Calculations on an O atom (neighbours Ga at 1.93 Å (which has 5 O), Ga at 1.95 Å (4 O), Zn at 2.01 Å (4 O), Zn at 2.22 Å (4 O); 2.64 Å from the defect) at an O vacancy (charge 0; the missing O was bonded to 1 Ga and 3 Zn; nearest metals Zn at 1.4 Å, Zn at 1.8 Å, Zn at 2.1 Å, Ga at 2.2 Å and Ga at 3.5 Å) in amorphous gallium-zinc oxide (1:1 Ga:Zn) with r²SCAN ΔSCF (remark: not checked against measurements; a learned potential made the glass) yield an O 1s core-level binding energy shift relative to the O average in the defect-free film of 0.02 eV.

Calculations on an O atom (bonded to 1 Si at 1.63 Å and 2 Zr at 2.20 to 2.26 Å; 4.5 Å from the defect's centre; 0.9 Å into the amorphous ZrO2 from the interface) at an O vacancy (charge 0; 3.1 Å into the amorphous SiO2 from the interface) in a stack of amorphous SiO$_{2}$ with an amorphous ZrO$_{2}$ overlayer with r²SCAN ΔSCF on HSE06 geometries (remark: atoms' shifts narrowly missed their lab check; one small model of the interface) yield a defect-induced shift in the O 1s binding energy of the same atom of -0.03 eV.

With HSE06 ΔSCF on r²SCAN geometries, we obtain for an O atom (neighbours Ga at 1.91 Å (which has 4 O), Zn at 1.96 Å (4 O), Zn at 2.04 Å (4 O), Zn at 2.07 Å (4 O); 2.21 Å from the defect) at an O vacancy (charge +2; the missing O was bonded to 2 Ga and 2 Zn; nearest metals Ga at 2.1 Å, Zn at 2.2 Å, Zn at 2.4 Å, Ga at 2.4 Å and Zn at 3.2 Å) in amorphous multicomponent oxide with In, Ga and Zn cations in a mole ratio of 2:1:3 (remark: not checked against measurements; a learned potential made the glass; without the cell's charged background, about 0.2 eV higher per unit of positive charge) an O 1s core-level binding energy shift relative to the O average in the defect-free film of 0.42 eV.

With HSE06 ΔSCF, we obtain for an O atom (bonded to 2 Si at 1.61 to 1.67 Å with an angle of 168°; 4.8 Å from the defect's centre; 0.5 Å into the amorphous Si4O5N2 from the interface) at an O vacancy with added H (charge -1; 2.1 Å into the amorphous Si4O5N2 from the interface) in a stack of Si4O5N2 on Si(001) (remark: atoms' shifts narrowly missed their lab check; one small model of the interface) a defect-induced shift in the O 1s binding energy of the same atom of -0.49 eV.

With PBEsol ΔSCF on HSE06 geometries, we obtain for an O atom (bonded to 1 Si at 1.62 Å and 2 Hf at 2.19 to 2.23 Å; 2.3 Å from the defect's centre; at the interface) at an O vacancy (charge +1; spin moment 1 μB; 0.7 Å into the monoclinic HfO2 from the interface) in a stack of layer of (001)-oriented m-HfO$_{2}$ with an amorphous SiO$_{2}$ underlayer (remark: atoms' shifts narrowly missed their lab check; one small model of the interface; the mean of any spin-split line) a defect-induced shift in the O 1s binding energy of the same atom of 0.75 eV.

Calculations on an O atom (of a hydroxyl; neighbours Ga at 1.86 Å (which has 4 O), Ga at 1.91 Å (5 O); H at 0.991 Å; 0.99 Å from the defect) at interstitial H (charge -1; as a hydroxyl; nearest metals Ga at 2.5 Å, Ga at 2.5 Å, Ga at 2.7 Å, Ga at 3.2 Å and Ga at 3.2 Å) in Ga$_{2}$O$_{3}$ in the amorphous state with r²SCAN ΔSCF (remark: a learned potential made the glass; metals trap two of the electrons; without the cell's charged background, about 0.2 eV higher per unit of positive charge) yield an O 1s core-level binding energy shift relative to the O average in the defect-free film of 0.43 eV.

With r²SCAN ΔSCF, we obtain for an O atom (neighbours Ga at 1.92 Å (which has 5 O), Ga at 1.95 Å (3 O), Zn at 2.04 Å (4 O), Ga at 2.14 Å (6 O); 2.47 Å from the defect) at an O vacancy holding two H (charge 0; as two H on metals; the missing O was bonded to 1 In, 1 Ga and 1 Zn; nearest metals Ga at 1.7 Å, Zn at 2.1 Å, In at 2.3 Å, Ga at 3.3 Å and Ga at 3.7 Å) in amorphous In-Ga-Zn oxide (In:Ga:Zn = 1:4:1) (remark: not checked against measurements; a learned potential made the glass) an O 1s core-level binding energy shift relative to the O average in the defect-free film of 0.51 eV.

Calculations on Ni$_{\mathrm{Ti}}$ in anatase titania (I4$_{1}$/amd, No. 141) (charge 0, atom: O with 1 Ni at 1.87 Å and 2 Ti at 1.94 Å, 1.9 Å from the defect) with r²SCAN ΔSCF (remark: such values missed their lab check; metastable, as the same atoms form a lower defect) yield a ΔE$_{B}$(O 1s) relative to the perfect crystal of 0.09 eV, an O 1s initial-state CLS vs. defect-free bulk of 0.43 eV and a final-state relaxation contribution to the O 1s BE shift from the perfect-lattice value of -0.34 eV.

With HSE06 ΔSCF on r²SCAN+rVV10 geometries, we obtain for a surface O atom (bonded to 2 La, and to Zr of the adsorbate; 0.1 Å below the adsorbate-free surface's top heavy atom) beside the adsorbed product of the step O-H* + O-Zr(C5H5)(NMe2)2* → (O)2Zr(C5H5)(NMe2)* + HNMe2 (earlier: ZrCp(NMe2)3 binds at O-H and loses NMe2 as HNMe2) on hydroxyl-terminated hexagonal La$_{2}$O$_{3}$(0001) with a surface OH density of 10.0 nm⁻² (coverage 0.83 per nm²) (remark: its lab check passed, but had no case like this; one of several forms of this termination; the surface is metastable, as it has a lower form; the substrate's O line converged slowly; the product may have lower forms; a little less sure, as it converged slowly) an O 1s BE shift from the substrate signal of 0.37 eV.

With HSE06 ΔSCF on r²SCAN+rVV10 geometries, we obtain for an O atom (in C2H4O2; bonded to C, and to Si of the surface) of reacted acetic acid (inserted into a surface Si-Si bond) on bare Si(111), with adatoms and rest atoms (2×2) (coverage 0.65 per nm²) (remark: not checked against measurements; the real surface's full reconstruction is left out; other products may be lower) a ΔBE(O 1s) vs. O bonded to C in AcOH(g) of -2.10 eV.

With r²SCAN ΔSCF on r²SCAN+rVV10 geometries, we obtain for a surface O atom (bonded to H and 2 Al, and to Zr of the adsorbate; level with the adsorbate-free surface's top heavy atom) beside the adsorbed product of the step O-H* + O-ZrCl3* → (O)2ZrCl2* + HCl (earlier: ZrCl4 binds at O-H and loses Cl as HCl) on α-Al$_{2}$O$_{3}$ (0001) (hydroxylated, bridging OH: 15.3 nm⁻²) (coverage 0.73 per nm²) (remark: its lab check passed, but had no case like this; the product may have lower forms) an O 1s BE shift from the substrate signal of 2.11 eV, an initial-state contribution to the substrate-referenced oxygen 1s binding-energy shift of 1.66 eV and a relaxation contribution to the O 1s chemical shift with respect to the substrate peak of 0.45 eV.

With PBEsol ΔSCF on HSE06 geometries, we obtain for an O atom (bonded to 2 Si at 1.61 to 1.66 Å with an angle of 122°; 4.2 Å from the defect's centre; 1.6 Å into the amorphous SiO2 from the interface) at an O vacancy (charge +2; 0.4 Å into the orthorhombic Hf0.5Zr0.5O2 from the interface) in a stack of o-Hf$_{0.5}$Zr$_{0.5}$O$_{2}$(100) on a-SiO$_{2}$ (remark: atoms' shifts narrowly missed their lab check; one small model of the interface; the alloy is an ordered stand-in; includes this model's interface dipole) a ΔBE O 1s vs. the mean reference line in pristine orthorhombic Hf$_{0.5}$Zr$_{0.5}$O$_{2}$ of 2.19 eV, an initial-state (ground-state) contribution to the O 1s CLS vs. the mean line in pristine orthorhombic Hf$_{0.5}$Zr$_{0.5}$O$_{2}$ of 0.89 eV and a final-state term of ΔE$_{B}$(O 1s) relative to the mean E$_{B}$ inside defect-free orthorhombic Hf$_{0.5}$Zr$_{0.5}$O$_{2}$ of 1.30 eV.

Calculations on an O atom (neighbours Ga at 1.91 Å (which has 4 O), In at 2.12 Å (5 O), In at 2.21 Å (5 O), In at 2.31 Å (6 O); 2.32 Å from the defect) at an O vacancy (charge 0; the missing O was bonded to 4 In; nearest metals In at 1.7 Å, In at 1.9 Å, In at 2.3 Å, In at 2.4 Å and Ga at 3.5 Å) in amorphous In-Ga oxide (In:Ga = 2:1) with LAK ΔSCF on r²SCAN geometries (remark: not checked against measurements; a learned potential made the glass; it may ionize in a larger cell) yield an O 1s core-level binding energy shift relative to the O average in the defect-free film of 0.07 eV.

Calculations on an O atom (bonded to 1 H at 0.98 Å, 1 Zr at 2.25 Å and 2 Hf at 2.27 Å; bonded to the added H; 4.4 Å into the amorphous Hf0.5Zr0.5O2 from the SiO2/Hf0.5Zr0.5O2 interface nearest the channel's upper face) at interstitial H (charge +1; 4.9 Å into the amorphous Hf0.5Zr0.5O2 from the SiO2/Hf0.5Zr0.5O2 interface nearest the channel's upper face) in a stack of Hf0.5Zr0.5O2/SiO2 on Si(001) with PBEsol ΔSCF on HSE06 geometries (remark: atoms' shifts narrowly missed their lab check; one small model of the interface; a final state kept from drawing electrons into an empty level; without the defect, a final state kept from drawing electrons into an empty level) yield a defect-induced shift in the O 1s binding energy of the same atom of 1.99 eV, an initial-state contribution to the O 1s core-level shift relative to the same atom without the defect of 1.26 eV and an O 1s chemical shift due to final-state effects, relative to the same atom in the defect-free system of 0.73 eV.

Calculations on an O atom (bonded to 1 Si at 1.69 Å and 2 Hf at 2.08 to 2.31 Å; 2.5 Å from the defect's centre; 0.2 Å into the amorphous SiO2 from the SiO2/HfO2 interface nearest the channel's upper face) at an O vacancy (charge 0; 2.1 Å into the amorphous SiO2 from the SiO2/HfO2 interface nearest the channel's upper face) in a stack of HfO$_{2}$/SiO$_{2}$ on a (001)-oriented silicon substrate with HSE06 ΔSCF (remark: atoms' shifts narrowly missed their lab check; one small model of the interface) yield a defect-induced shift in the O 1s binding energy of the same atom of -0.26 eV.

With PBEsol ΔSCF on HSE06 geometries, we obtain for an O atom (bonded to 1 H at 0.97 Å, 1 Ga at 1.86 Å and 1 In at 2.35 Å; bonded to the added H; 6.3 Å into the amorphous InGaZnO4 from the interface) at C on O's site with added H (charge +5; 5.2 Å into the amorphous InGaZnO4 from the interface) in a stack of amorphous SiO2 on amorphous InGaZnO4 (remark: atoms' shifts narrowly missed their lab check; one small model of the interface; includes a wider rearrangement of the stack; an unsure alignment; atoms move off their sites) a defect-induced shift in the O 1s binding energy of the same atom of 1.27 eV, an initial-state contribution to the O 1s core-level shift relative to the same atom without the defect of 0.76 eV and an O 1s chemical shift due to final-state effects, relative to the same atom in the defect-free system of 0.51 eV.

With r²SCAN ΔSCF on HSE06 geometries, we obtain for an O atom (bonded to 2 Si at 1.61 to 1.75 Å with an angle of 127°; 2.6 Å from the defect's centre; 0.8 Å into the amorphous SiO2 from the interface at the Si face (0001) of 4H-SiC) at a C vacancy (charge -2; 1.3 Å into the 4H-SiC from the interface at the Si face (0001) of 4H-SiC) in a stack of SiO2 on the polar faces of 4H-SiC (remark: atoms' shifts narrowly missed their lab check; one small model of the interface) an O 1s core-electron binding energy shift (ΔCEBE), zeroed at the interior average of the amorphous SiO$_{2}$ film without the defect of -2.83 eV.

With PBEsol ΔSCF on r²SCAN+rVV10 geometries, we obtain for an O atom (in ClMoO2; bonded to Mo, and to Y of the surface) of reacted MoO2Cl2 (split into ClMoO2 (on O and Y) and Cl (on Y)) on fluorinated bixbyite Y2O3(111), with 3.1 bridging F per nm² (coverage 0.52 per nm²) (remark: not checked against measurements; other products may be lower; less sure, as electrons probably drifted into a level that the hole pulls down) a ΔBE(O 1s) vs. O bonded to Mo in MoO$_{2}$Cl$_{2}$(g) of -2.06 eV.

With HSE06 ΔSCF on r²SCAN geometries, we obtain for an O atom (of a hydroxyl; neighbours In at 2.16 Å (which has 6 O), In at 2.17 Å (5 O), In at 2.33 Å (5 O); H at 0.990 Å; 0.99 Å from the defect) at interstitial H (charge +1; as a hydroxyl; nearest metals In at 2.6 Å, In at 2.6 Å, In at 2.7 Å, Zn at 2.8 Å and Zn at 2.9 Å) in amorphous In-Zn oxide (In:Zn = 2:1) (remark: a learned potential made the glass; without the cell's charged background, about 0.2 eV higher per unit of positive charge) an O 1s core-level binding energy shift relative to the O average in the defect-free film of 2.03 eV.

Calculations on an O atom (neighbours Ga at 2.02 Å (which has 5 O), Ga at 2.04 Å (5 O), In at 2.17 Å (5 O), In at 2.24 Å (5 O); 2.66 Å from the defect) at an O vacancy holding one H (charge -1; as H on metal; the missing O was bonded to 3 In and 1 Ga; nearest metals Ga at 1.8 Å, In at 2.2 Å, In at 2.4 Å, In at 2.7 Å and Ga at 2.8 Å) in amorphous indium-gallium oxide (1:2 In:Ga) with LAK ΔSCF on r²SCAN geometries (remark: not checked against measurements; a learned potential made the glass; metals trap two of the electrons, and in HSE06 such forms are almost never as stable as charge +1; includes a lasting rearrangement of the glass; without the cell's charged background, about 0.2 eV higher per unit of positive charge) yield an O 1s core-level binding energy shift relative to the O average in the defect-free film of 0.42 eV.

Calculations on the O atom (of those within 4 Å) whose 1s level changes most at an O vacancy (charge 0) in amorphous multicomponent oxide with In, Ga and Zn cations in a mole ratio of 2:1:2 with LAK ΔSCF on r²SCAN geometries (remark: not checked against measurements; a learned potential made the glass; some sites may ionize in a larger cell; some sites include a lasting rearrangement of the glass) yield a chemical shift of the O 1s binding energy with respect to its average in the defect-free film, averaged over the 3 O atoms bound to 1 In and 2 Ga of 0.05 eV.

Calculations on an O atom (neighbours In at 2.10 Å (which has 4 O), In at 2.17 Å (5 O), In at 2.24 Å (6 O), In at 2.41 Å (5 O); 2.57 Å from the defect) at an O vacancy (charge +2; the missing O was bonded to 3 In; nearest metals In at 2.2 Å, In at 2.4 Å, In at 2.6 Å, In at 3.0 Å and In at 3.4 Å) in In$_{2}$O$_{3}$ in the amorphous state with HSE06 ΔSCF on r²SCAN geometries (remark: not checked against measurements; a learned potential made the glass; without the cell's charged background, about 0.2 eV higher per unit of positive charge) yield an O 1s core-level binding energy shift relative to the O average in the defect-free film of 1.27 eV.

Calculations on an O atom (neighbours Zn at 1.97 Å (which has 4 O), In at 2.23 Å (5 O), In at 2.27 Å (5 O), In at 2.33 Å (6 O); 2.8 Å from the defect) at interstitial H (charge -1; as H on metal; nearest metals In at 1.7 Å, In at 1.8 Å, In at 2.7 Å, Zn at 3.4 Å and Zn at 3.6 Å) in amorphous indium-zinc oxide (5:1 In:Zn) with r²SCAN ΔSCF (remark: not checked against measurements; a learned potential made the glass; usually not the lowest form at this charge; without the cell's charged background, about 0.2 eV higher per unit of positive charge) yield an O 1s core-level binding energy shift relative to the O average in the defect-free film of -0.44 eV.

Calculations on the H$_{\mathrm{i}}$-v$_{\mathrm{O}}$ complex in cuprite dicopper oxide (charge +1, atom: O with 4 Cu at 1.84 to 1.85 Å, 3.6 Å from the defect) with HSE06 ΔSCF on r²SCAN geometries (remark: such values missed their lab check; the H fills the vacancy) yield a ΔE$_{B}$(O 1s) relative to the perfect crystal of 0.56 eV.

With RPBE ΔSCF on r²SCAN+rVV10 geometries, we obtain for an O atom (in CH2O; bonded to H and C; donating an H bond to O) of reacted HCOOH (split into CH2O (on W) and O (on W)) on W(110)-(2×1)-O (θ = 1/2, 3-fold hollow sites) (coverage 0.88 per nm²) (remark: not checked against measurements; other products may be lower) an O 1s BE shift (adsorbate-free surface WF added, ref. O bound to H and C in HCOOH gas) of -3.60 eV.

Calculations on an O atom (neighbours Zn at 1.95 Å (which has 4 O), Zn at 2.03 Å (4 O), Zn at 2.06 Å (4 O), In at 2.18 Å (6 O)) in amorphous indium-zinc oxide (1:2 In:Zn) (defect-free, quenched sample 6) with r²SCAN ΔSCF (remark: not checked against measurements; a learned potential made the glass) yield an O 1s core-level binding energy shift relative to the O average in the defect-free film of 0.30 eV.

Calculations on an O atom (neighbours Ga at 1.86 Å (which has 4 O), Ga at 1.93 Å (5 O), In at 2.28 Å (6 O), In at 2.37 Å (6 O)) in amorphous In-Ga-Zn oxide (In:Ga:Zn = 3:2:1) (defect-free, quenched sample 8) with LAK ΔSCF on r²SCAN geometries (remark: not checked against measurements; a learned potential made the glass) yield an O 1s core-level binding energy shift relative to the O average in the defect-free film of 0.43 eV.

Calculations on an O atom (neighbours Ga at 1.86 Å (which has 4 O), Zn at 2.08 Å (4 O), In at 2.15 Å (6 O), In at 2.42 Å (6 O); 2.62 Å from the defect) at an O vacancy holding one H (charge +1; as H on metal; the missing O was bonded to 1 In and 2 Ga; nearest metals Ga at 1.8 Å, In at 2.3 Å, Zn at 2.8 Å, Zn at 2.8 Å and Zn at 3.1 Å) in amorphous multicomponent oxide with In, Ga and Zn cations in a mole ratio of 1:2:1 with r²SCAN ΔSCF (remark: not checked against measurements; a learned potential made the glass; without the cell's charged background, about 0.2 eV higher per unit of positive charge) yield an O 1s core-level binding energy shift relative to the O average in the defect-free film of -0.04 eV.

Calculations on an O atom (bonded to 4 Al at 1.88 to 2.02 Å; 4.5 Å from the defect's centre; 2.8 Å into the amorphous Al2O3 from the interface at the Si face (0001) of 4H-SiC) at interstitial H (charge +1; 1.2 Å into the amorphous Al2O3 from the interface at the Si face (0001) of 4H-SiC) in a stack of Al2O3 on 4H-SiC(0001) with r²SCAN ΔSCF on HSE06 geometries (remark: atoms' shifts narrowly missed their lab check; one small model of the interface) yield a defect-induced shift in the O 1s binding energy of the same atom of 0.28 eV.

With r²SCAN ΔSCF, we obtain for the Sr$_{\mathrm{Zr}}$-Nb$_{\mathrm{Zr}}$ complex in monoclinic zirconium oxide (charge -1, atom: O with 1 Nb at 1.84 Å, 1 Zr at 2.18 Å and 1 Sr at 2.35 Å, 1.8 Å from the defect) (remark: such values missed their lab check) an O 1s binding energy shift with respect to the corresponding site in the pristine bulk of -0.06 eV, an O 1s binding energy minus its site-averaged value in the defect-free lattice of -0.29 eV, an initial-state contribution to the O 1s core-level shift relative to the same site in the perfect crystal of 0.10 eV and a final-state term of the O 1s CLS (referenced to the equivalent site in the defect-free bulk) of -0.16 eV.

Calculations on an O atom (in C8H10O2Ru; bonded to C; the lower in binding energy of 2 such) of the adsorbed product of the step Ru(dmbd)(CO)3 → Ru(dmbd)(CO)2* + CO* (dmbd = 2,3-dimethylbutadiene) on Pt(111), with a quarter layer of O in fcc hollows (2×2) (coverage 0.94 per nm²) with r²SCAN ΔSCF on r²SCAN+rVV10 geometries (remark: not checked against measurements; the program warned about the relaxation's electronic state; the product may have lower forms) yield an O 1s CLS after adding the surface's pre-adsorption work function (ref. O bonded to C in Ru(dmbd)(CO)$_{3}$ gas) of -2.30 eV, an initial-state part of the O 1s shift (relative to O bonded to C in gaseous Ru(dmbd)(CO)3, after adding the adsorbate-free surface's work function) of 0.21 eV and a final-state (screening) part of the O 1s shift (relative to O bonded to C in gaseous Ru(dmbd)(CO)3, after adding the adsorbate-free surface's work function) of -2.51 eV.

With HSE06 ΔSCF, we obtain for an O atom (bonded to 2 Al at 1.79 to 1.80 Å and 1 Zn at 1.92 Å; bonded to the added Zn; 2.4 Å into the amorphous Al2O3 from the interface) at Zn on Al's site (charge -1; 2.1 Å into the amorphous Al2O3 from the interface) in a stack of amorphous Al2O3 on amorphous InGaZn4O7 (remark: atoms' shifts narrowly missed their lab check; one small model of the interface) an O 1s core-electron binding energy shift (ΔCEBE), zeroed at the interior average of the amorphous Al$_{2}$O$_{3}$ film without the defect of -0.17 eV.